DFT results

Task: estimate the DFT-HSE06 result for orthorhombic RhAsS (Pca2_1, orthorhombic).
Answer: high-frequency dielectric constant ε_∞ 14.4, optical index n 3.79, birefringence 0.061, below-bandgap Fresnel reflectance 0.340 and electronic polarizability α_e 9.56 Å³ per formula unit

Task: estimate the DFT-HSE06 result for orthorhombic TlFeO3 (Pnma, orthorhombic).
Answer: high-frequency dielectric constant ε_∞ 6.56, optical index n 2.56, birefringence 0.088, below-bandgap Fresnel reflectance 0.192 and electronic polarizability α_e 8.87 Å³ per formula unit

Q: What does DFT-HSE06 give for Ag2ZnNiF6 (P-1)?
A: The high-frequency dielectric constant ε_∞ is 2.71, the optical index n is 1.64, the birefringence is 0.010, the below-bandgap Fresnel reflectance is 0.059 and the electronic polarizability α_e is 10.6 Å³ per formula unit.

Q: What does DFT-HSE06 give for Rb5Fe3O6 (I-42d)?
A: The high-frequency dielectric constant ε_∞ is 3.27, the optical index n is 1.81, the birefringence is 0.015, the below-bandgap Fresnel reflectance is 0.083 and the electronic polarizability α_e is 28.6 Å³ per formula unit.

Task: estimate the DFT-HSE06 result for monoclinic CuAuSe2S2 (P2_1/m, monoclinic).
Answer: high-frequency dielectric constant ε_∞ 11.7, optical index n 3.43, birefringence 1.079, below-bandgap Fresnel reflectance 0.301 and electronic polarizability α_e 23.5 Å³ per formula unit

Q: What does DFT-HSE06 give for BaSr2Y6O12 (P-6)?
A: The high-frequency dielectric constant ε_∞ is 3.73, the optical index n is 1.93, the birefringence is 0.022, the below-bandgap Fresnel reflectance is 0.101 and the electronic polarizability α_e is 35.8 Å³ per formula unit.

Q: What does DFT-HSE06 give for rhombohedral Mg3ZnO4 (R-3m, rhombohedral)?
A: The high-frequency dielectric constant ε_∞ is 3.27, the optical index n is 1.81, the birefringence is 0.013, the below-bandgap Fresnel reflectance is 0.083 and the electronic polarizability α_e is 7.73 Å³ per formula unit.

Task: estimate the DFT-HSE06 result for Ba3Al2HfO8 (P-3m1).
Answer: high-frequency dielectric constant ε_∞ 3.49, optical index n 1.87, birefringence 0.035, below-bandgap Fresnel reflectance 0.091 and electronic polarizability α_e 22.9 Å³ per formula unit